First-principles data

| Compound | Space group | System | Functional | Remark | Result |
|---|---|---|---|---|---|
| single C-for-Si substitution in the terminating Co/Si plane of CoSi2(110) | - | C relaxes off the site | rev-vdW-DF2 | - | Δz of C from the topmost clean-surface atoms (positive outward) 0.03 Å; shift of C from its lattice site 0.82 Å; nearest C–Co separation 1.83 Å; nearest C–Si separation 1.96 Å; net charge on carbon (Bader partitioning) -1.05 e; maximal displacement magnitude among host atoms 1.06 Å |
| layered hexagonal (held flat) AlN with In on 16.7% of the cation sites | - | stress-free, one quasi-random Al40In8N48 cell | r²SCAN | not checked against measurements | lattice constant a 3.359 Å; unit-cell parameter c 4.338 Å |
| O-covered Mo(110) (0.50 ML, threefold sites, 2×1) | - | surface Mo atom (bonded to O and 10 Mo, and to O of the adsorbate; 1.1 Å below the adsorbate-free surface's top heavy atom) beside the adsorbed product of the step H2O → OH* + H* (H2O dissociates at a bond to H), coverage 0.89 per nm² | PBEsol ΔSCF on r²SCAN+rVV10 geometries | the product may have lower forms | Mo 3d5/2 XPS peak position on a Fermi-referenced binding-energy scale calibrated with one measured line 228.12 eV; Mo 3d5/2 binding energy shift relative to the substrate peak 0.22 eV |
| aqueous [MoCl3(H2O)3] complex | - | octahedral, quartet | ωB97M-V/SMD//B3LYP-D4 with no outer waters | - | E_HOMO -8.356 eV; LUMO energy (may be a diffuse state) 0.452 eV; solvation free energy (continuum model) -219.1 kJ/mol; net dipole moment 19.90 D |
| gas-phase dissociation Ta(NMe2)2 → Ta(NMe2) + NMe2 | - | - | PBE0-D3(BJ)//ωB97X-D3(BJ) | not checked against measurements | BDE(0 K) 3.83 eV |
| SiO2 (amorphous, low density) | - | one He atom, at one cell's lowest site, centred 3.04 Å from the nearest atom of the undisturbed glass, closest contact He to O 3.04 Å, at rest | r²SCAN+rVV10 | the glass is a bond-switching model | atoms-in-molecules (AIM) charge on helium -0.01 e; largest single-atom displacement of the glass network 0.01 Å; deformation energy of the glass 0.00 eV |
| beta-silicon nitride | - | interstitial platinum atom, net spin 1 μB at charge +1 and 0 μB at charge 0 | HSE06 | the carrier changes its orbital on the way; one vibration describes it poorly; from an extrapolated curve; such barriers missed their lab check, and real ones can be far lower | hole capture barrier Eb (classical, CCD, initial charge state q = 0) 0.16 eV |
| vitreous Ga2O3 | - | one He atom, at one cell's lowest site, centred 2.3 Å from the nearest atom of the undisturbed glass, closest contact He to O 2.38 Å | r²SCAN on r²SCAN+rVV10 geometries | not checked against measurements; a learned potential made the glass | dissolution energy (referenced to the free gas, negative if favorable) 0.26 eV |
| amorphous Na2Si2O5 | - | reaction Si-O + H2O → Si-OH + H-O of one molecule with one Si-O bond, at one 1.63 Å bond picked as typical, with the attacked Si bonded to 4 O, and the leaving O to 2 Si and 1 Na at angles of 117° and 122° to the bond | r²SCAN on r²SCAN+rVV10 geometries | the same calculation in r2SCAN+rVV10 missed its lab check on reaction energies; a learned potential made the glass; other bonds change too; the search is unsure in glasses with a metal | energy of the product minus that of the free molecule plus the empty glass 0.11 eV |
| cubic Y2O3 | Ia-3 | interstitial Au, in the growth that favours it most, with chemical potentials relative to the elements of 0 eV for Au | r²SCAN with HSE06 band edges | a lower state may be missing; an unsure finite-size correction; not checked against measurements | defect formation energy of the +4 charge state for EF at the valence band edge -1.04 eV; defect formation energy of the +3 charge state for EF at the valence band edge -0.74 eV |
| free pair of neutral magnesium atoms | - | lowest electronic state found | scalar-relativistic r²SCAN | - | relative energy E_rel of the second-lowest vs. the lowest electronic configuration found at 0.1 Å 0.69 eV; relative energy E_rel of the second-lowest vs. the lowest electronic configuration found at 0.6 Å 0.55 eV; relative energy E_rel of the second-lowest vs. the lowest electronic configuration found at 0.8 Å 0.58 eV; relative energy E_rel of the second-lowest vs. the lowest electronic configuration found at 0.9 Å 0.34 eV; relative energy E_rel of the second-lowest vs. the lowest electronic configuration found at 1 Å 0.22 eV; relative energy E_rel of the second-lowest vs. the lowest electronic configuration found at 1.1 Å 0.15 eV |
| isolated Fe atom on a suspended pristine 1T-PtSe2 monolayer | - | - | r²SCAN+rVV10 | not checked against measurements; may not be converged | out-of-plane migration barrier through the layer, starting at the deepest site 1.07 eV |
| gaseous B(AsH3) | - | name: (arsine)boron | CCSD(T)//ωB97X-D3(BJ) | not checked against measurements | vertical IE 6.79 eV; adiabatic ionization potential 6.66 eV; vertical EA 0.40 eV; adiabatic electron affinity for forming the anion as weakly bound fragments 0.79 eV; anion vertical detachment energy (anion consists of loosely bound fragments) 0.86 eV |
| amorphous HfO2 with 6.7 OH groups/nm² | - | O atom (bonded to H and C, and to Hf of the surface) of intact adsorbed iPrOH, coverage 0.84 per nm² | r²SCAN+rVV10 | one small patch, and a learned potential made the glass | O-H bond distance 0.97 Å; O-C bond distance 1.45 Å; oxygen–hafnium bond distance to the surface 2.39 Å; height h above the top non-H atom of the adsorbate-free slab -1.4 Å |
| YAG (YAG) | Ia-3d | yttrium-site lanthanum, with the pure elements as reservoirs | HSE06 | not converged with the cell's size; a hybrid suits this metal reservoir poorly; not checked against measurements | defect formation energy of the -1 charge state for EF at the valence band edge 7.12 eV |
| orthorhombic Pca2₁ ZrO2 | - | (011) film at -2% biaxial strain, single domain, axis 1 the long one and 3 along the polarization as counted from fluorite | PBEsol | not checked against measurements | d33,f (clamped film, out-of-plane) -1.10 pm/V |
| InGaZnO4 in a low-density amorphous state at 5.24 g/cm³ | - | 96 O atoms, defect-free, quenched sample 7 | r²SCAN | not checked against measurements; a learned potential made the glass | σ of the initial-state O 1s CLS over atoms 0.38 eV; most negative deviation of the initial-state oxygen 1s binding energy from its mean -1.04 eV; largest upward shift of the O 1s core-level binding energy from its site-averaged value (initial-state model) 0.86 eV |
| amorphous-phase In2O3 | - | O atom (bonded to 5 In; to 4 In without the defect; 3.66 Å from the defect) at interstitial H (charge +1; as a hydroxyl; nearest metals In at 2.5 Å, In at 2.6 Å, In at 2.7 Å, In at 2.7 Å and In at 2.7 Å) | r²SCAN | not checked against measurements; a learned potential made the glass; without the cell's charged background, about 0.2 eV higher per unit of positive charge; with the core hole its sign may differ | ΔEB(O 1s, initial state) with respect to the pristine-film O average 0.18 eV; O 1s binding energy shift without final-state effects, relative to the same atom in the absence of the defect 0.08 eV |
| the gas-phase reaction Al(CH3CH(CH2)CH3)2Cl → AlH(CH3CH(CH2)CH3)Cl + CH3C(CH2)CH3 | - | - | rev-vdW-DF2//PBE0-D3(BJ) | the same calculation in ωB97M-V missed its lab check on main-group barriers; the saddle lies below the separated products | ΔH‡_298 (single step) 90.7 kJ/mol |
| the gas-phase ion-pair formation e⁻ + AlH2(iBu) → AlH2⁻ + iBu⁺ (rearranged) + e⁻ | - | - | B2GP-PLYP-D3(BJ)//ωB97X-D3(BJ) | not checked against measurements | Eth (thermochemical, 0 K) 8.79 eV |
| Si(100) 2×1 with both atoms of every dimer bearing one H | - | etch step (*Si)2SiF2 + H2O(g) → (*Si)SiF2(OH) + *SiH (H2O breaking the Si-Si back bond; once the site has reacted with 1 HF), 1.18 nm² cell | ωB97M-V//r²SCAN+rVV10 with a CCSD(T) cluster correction | r2SCAN+rVV10 missed its lab check on barriers | activation energy from the adsorbed state 1.49 eV; transition-state energy vs. reactants at infinite separation 1.24 eV; reverse activation barrier, Ea,rev 2.12 eV; maximum energy climb along the reaction path, from any state to a later one 1.49 eV |
| Si0.5Ge0.5(100)-(2×1), with one H on each dimer atom | - | etch step (*Ge)2(*GeH)SiF + HF(g) + H2O(g) → (*Ge)2SiF2 + *GeH2 + H2O(g) (HF breaking the Si-Ge dimer bond, with H2O as the proton's relay), at a site where one Si atom starts bonded to F at 1.61, Ge at 2.38, Ge at 2.39, Ge at 2.45 Å, 1.22 nm² cell | RPBE//r²SCAN+rVV10 | r2SCAN+rVV10 missed its lab check on barriers; a higher saddle may lie on the way; a lower path may exist; one random arrangement of the alloy; the saddle covers only a later part of the step; the saddle covers only part of the step | ETS − E_products(ads) 1.73 eV |
| isolated K atom on a suspended pristine 1T-HfSe2 monolayer | - | - | r²SCAN+rVV10 | this method missed its lab check; may not be converged | transition-state energy relative to the isolated atom, for passage through the sheet 3.68 eV; energy relative to bulk K at the transition state for passing through 4.60 eV |
| layered hexagonal (held flat) Al0.83Sc0.17N with Gd on 12.5% of the cation sites | - | stress-free, one quasi-random Al34Sc8Gd6N48 cell | PBEsol | not checked against measurements | lattice constant a 3.461 Å; unit-cell parameter c 4.365 Å |